compound & case & functional & remark & result \\
\hline
amorphous mixed oxide of indium, gallium and zinc in the atomic proportions 2:1:2 & Ga atom (bonded to 5 O; 3.65 Å from the defect) at an O vacancy holding two H (charge +2; as one H on metal and a hydroxyl; the missing O was bonded to 1 In, 1 Ga and 2 Zn; nearest metals Zn at 1.8 Å, Zn at 2.0 Å, Ga at 2.2 Å, In at 2.9 Å and Zn at 3.3 Å) & HSE06 on r2SCAN geometries & such values missed their lab check; a learned potential made the glass & quadrupole coupling C_Q of ⁷¹Ga -15.7 MHz \\
low-density amorphous InGaZnO$_{4}$ (5.53 g/cm³) & Ga atom (bonded to 4 O at 1.82 to 1.94 Å), non-defective cell, melt-quench realization 2 & LAK on r2SCAN geometries & such values missed their lab check; a learned potential made the glass & quadrupole coupling C_Q of ⁷¹Ga 17.7 MHz \\
amorphous Ga2O3 & Ga atom (bonded to 5 O at 1.86 to 2.04 Å), defect-free, quenched sample 4 & r2SCAN with semicore states & such values missed their lab check; a learned potential made the glass & quadrupole coupling C_Q of ⁷¹Ga -18.8 MHz \\
amorphous oxide of Ga and Zn in the atomic ratio 5:1 & Ga atom (bonded to 4 O; to 5 O without the defect; 2.54 Å from the defect) at an O vacancy (charge +2; the missing O was bonded to 3 Ga and 1 Zn; nearest metals Ga at 1.9 Å, Zn at 2.4 Å, Ga at 2.4 Å, Ga at 2.5 Å and Ga at 3.2 Å) & r2SCAN & such values missed their lab check; a learned potential made the glass & quadrupole coupling C_Q of ⁷¹Ga 24.0 MHz; field-gradient asymmetry η 0.57 \\
amorphous oxide of Ga and Zn in the atomic ratio 1:2 & Ga atom (bonded to 4 O; 3.47 Å from the defect) at an O vacancy (charge 0; the missing O was bonded to 2 Ga and 1 Zn; nearest metals Ga at 1.6 Å, Ga at 1.6 Å, Zn at 2.9 Å, Zn at 3.4 Å and Zn at 3.4 Å) & LAK on r2SCAN geometries & such values missed their lab check; a learned potential made the glass; includes a lasting rearrangement of the glass & quadrupole coupling C_Q of ⁷¹Ga 19.3 MHz \\
amorphous mixed oxide of indium, gallium and zinc in the atomic proportions 2:2:1 & Ga atom (bonded to 4 O at 1.83 to 1.91 Å), non-defective cell, melt-quench realization 3 & HSE06 on r2SCAN geometries & such values missed their lab check; a learned potential made the glass & quadrupole coupling C_Q of ⁷¹Ga -15.3 MHz \\
amorphous oxide of Ga and Zn in the atomic ratio 1:1 & Ga atom (bonded to 4 O; 2.14 Å from the defect) at an O vacancy (charge 0; the missing O was bonded to 2 Ga and 1 Zn; nearest metals Ga at 1.4 Å, Zn at 1.8 Å, Ga at 2.1 Å, Ga at 3.3 Å and Zn at 3.3 Å) & r2SCAN & such values missed their lab check; a learned potential made the glass & quadrupole coupling C_Q of ⁷¹Ga 21.8 MHz; field-gradient asymmetry η 0.51 \\
amorphous In-Ga-Zn oxide (In:Ga:Zn = 4:2:3) & Ga atom (bonded to 4 O; 3.17 Å from the defect) at an O vacancy (charge +2; the missing O was bonded to 1 In, 2 Ga and 1 Zn; nearest metals In at 2.2 Å, Ga at 2.2 Å, Ga at 2.4 Å, Zn at 3.1 Å and Ga at 3.2 Å) & LAK on r2SCAN geometries & such values missed their lab check; a learned potential made the glass; the structure isn't a minimum in HSE06 & quadrupole coupling C_Q of ⁷¹Ga 29.1 MHz \\
amorphous mixed oxide of indium, gallium and zinc in the atomic proportions 2:1:1 & Ga atom (bonded to 5 O at 1.89 to 2.00 Å), non-defective cell, melt-quench realization 3 & HSE06 on r2SCAN geometries & such values missed their lab check; a learned potential made the glass; the sign means little, as η is near 1 & quadrupole coupling C_Q of ⁷¹Ga -12.8 MHz \\
amorphous mixed oxide of indium, gallium and zinc in the atomic proportions 1:3:6 & Ga atom (bonded to 4 O; 3.29 Å from the defect) at an O vacancy (charge 0; the missing O was bonded to 1 Ga and 2 Zn; nearest metals Zn at 1.6 Å, Ga at 1.6 Å, Zn at 2.2 Å, Zn at 2.6 Å and Ga at 3.3 Å) & HSE06 on r2SCAN geometries & such values missed their lab check; a learned potential made the glass & quadrupole coupling C_Q of ⁷¹Ga 27.2 MHz \\
amorphous mixed oxide of indium, gallium and zinc in the atomic proportions 1:3:2 & Ga atom (with a share of the trapped electrons; neighbours O at 1.85, 2.01 and 2.08 Å; nearest metal Zn at 2.57 Å; 1.59 Å from the defect) at an O vacancy holding one H (charge -1; as H on metal; the missing O was bonded to 1 In, 1 Ga and 1 Zn; nearest metals Zn at 1.5 Å, Ga at 1.6 Å, In at 2.4 Å, Ga at 3.1 Å and Zn at 3.3 Å) & HSE06 on r2SCAN geometries & such values missed their lab check; a learned potential made the glass; the structure isn't a minimum in HSE06; metals trap two of the electrons, and in HSE06 such forms are almost never as stable as charge +1 & quadrupole coupling C_Q of ⁷¹Ga -30.0 MHz; field-gradient asymmetry η 0.59 \\
amorphous oxide of Ga and Zn in the atomic ratio 2:1 & Ga atom (bonded to 4 O; 3.59 Å from the defect) at interstitial H (charge -1; as H on metal; nearest metals Ga at 1.6 Å, Zn at 1.8 Å, Ga at 2.9 Å, Ga at 3.2 Å and Zn at 3.2 Å) & r2SCAN & such values missed their lab check; a learned potential made the glass; usually not the lowest form at this charge; includes a lasting rearrangement of the glass & quadrupole coupling C_Q of ⁷¹Ga -12.9 MHz; field-gradient asymmetry η 0.78 \\
amorphous In-Ga oxide (In:Ga = 1:2) & Ga atom (bonded to 5 O at 1.87 to 1.99 Å), defect-free, quenched sample 2 & r2SCAN with semicore states & such values missed their lab check; a learned potential made the glass & quadrupole coupling C_Q of ⁷¹Ga -6.4 MHz \\
amorphous In-Ga-Zn oxide (In:Ga:Zn = 2:1:3) & Ga atom (bonded to 4 O; 2.38 Å from the defect) at interstitial H (charge +1; as a hydroxyl; nearest metals Ga at 2.4 Å, In at 2.6 Å, In at 2.7 Å, In at 2.8 Å and In at 3.1 Å) & HSE06 on r2SCAN geometries & such values missed their lab check; a learned potential made the glass & quadrupole coupling C_Q of ⁷¹Ga 12.7 MHz \\
amorphous mixed oxide of indium, gallium and zinc in the atomic proportions 1:4:1 & Ga atom (bonded to 5 O; 3.29 Å from the defect) at interstitial H (charge -1; as a hydroxyl; nearest metals Ga at 2.4 Å, In at 2.4 Å, Ga at 2.6 Å, Ga at 2.7 Å and Ga at 3.3 Å) & LAK on r2SCAN geometries & such values missed their lab check; a learned potential made the glass; metals trap two of the electrons, and in HSE06 such forms are almost never as stable as charge +1; includes a lasting rearrangement of the glass & quadrupole coupling C_Q of ⁷¹Ga -8.9 MHz \\
amorphous mixed oxide of indium, gallium and zinc in the atomic proportions 1:1:4 & Ga atom (bonded to 4 O; 3.12 Å from the defect) at interstitial H (charge +1; as a hydroxyl; nearest metals Ga at 2.4 Å, Zn at 2.6 Å, In at 2.6 Å, Ga at 3.1 Å and Ga at 3.5 Å) & r2SCAN & such values missed their lab check; a learned potential made the glass & quadrupole coupling C_Q of ⁷¹Ga 13.8 MHz; field-gradient asymmetry η 0.41 \\
amorphous oxide of In and Ga in the atomic ratio 1:1 & Ga atom (bonded to 5 O; 3.47 Å from the defect) at an O vacancy (charge +2; the missing O was bonded to 3 In and 1 Ga; nearest metals Ga at 2.0 Å, In at 2.3 Å, In at 2.5 Å, In at 2.7 Å and In at 3.3 Å) & r2SCAN & such values missed their lab check; a learned potential made the glass & quadrupole coupling C_Q of ⁷¹Ga 17.2 MHz; field-gradient asymmetry η 0.78 \\
amorphous Ga-Zn oxide (Ga:Zn = 1:5) & Ga atom (bonded to 4 O; 3.26 Å from the defect) at an O vacancy (charge 0; the missing O was bonded to 1 Ga and 2 Zn; nearest metals Ga at 1.6 Å, Zn at 1.6 Å, Zn at 1.7 Å, Zn at 3.2 Å and Ga at 3.3 Å) & LAK on r2SCAN geometries & such values missed their lab check; a learned potential made the glass & quadrupole coupling C_Q of ⁷¹Ga 26.3 MHz \\
amorphous oxide of In and Ga in the atomic ratio 3:1 & Ga atom (bonded to 4 O; 2.49 Å from the defect) at interstitial H (charge +1; as a hydroxyl; nearest metals Ga at 2.4 Å, In at 2.5 Å, Ga at 2.5 Å, In at 2.5 Å and In at 2.6 Å) & LAK on r2SCAN geometries & such values missed their lab check; a learned potential made the glass; the structure isn't a minimum in HSE06; the sign means little, as η is near 1 & quadrupole coupling C_Q of ⁷¹Ga 7.9 MHz \\
amorphous mixed oxide of indium, gallium and zinc in the atomic proportions 5:1:6 & Ga atom (bonded to 5 O at 1.89 to 1.99 Å), non-defective cell, melt-quench realization 3 & HSE06 on r2SCAN geometries & such values missed their lab check; a learned potential made the glass; the sign means little, as η is near 1 & quadrupole coupling C_Q of ⁷¹Ga -13.0 MHz \\